First-principles data

wurtzite AlN (P63mc), Be on Al's site next to Hf on Al's site, charge +1, C1 symmetry by RPBE at r²SCAN's lattice -> mean distance from Be to 3 N neighbours (for the defect's Be) 1.706 Å
GaN (gallium nitride), interstitial beryllium atom (Be_{i}), q = +2, C3v by r2SCAN meta-GGA -> mean distance from Be to 3 N neighbours (for the defect's Be) 1.679 Å, net spin moment 0 μB